Simulation summary

| compound | system | method | remark | result |
|---|---|---|---|---|
| the aqueous cleavage of the Ti-N bond of TiF3-NH2 (a cluster model of the oxidised surface of a nitride of Ti) by water | 3 further explicit waters, in pure water, hydrolysis | LC-ωPBE-D3(BJ)/SMD//B3LYP-D4 | this method missed its lab check; the metal has fewer neighbors than in many solids, so may react far more easily than its film; the metal may hold too few waters; ωB97M-V's barriers on metals are below measured ones | Gibbs free energy barrier at 25 °C (largest rise from the reactants or any preceding minimum) 49.7 kJ/mol; log10 of the pseudo-first-order Eyring rate constant per bond in s⁻¹ at 25 °C in pure water 4.1 |
| NH3-mediated Si–O bond scission in the SiO2 model cluster SiF3-OSiH3 in water | extra explicit waters: 3, etchant: 1 M, mechanism: associative | ωB97M-V/C-PCM//B3LYP-D4 | this method missed its lab check; another of the molecules may react from a side branch more easily | Gibbs free energy barrier at 25 °C (largest rise from the reactants or any preceding minimum) 37.2 kJ/mol; log10(k_Eyring/s⁻¹) per bond at 25 °C with 1 mol/L etchant 6.3 |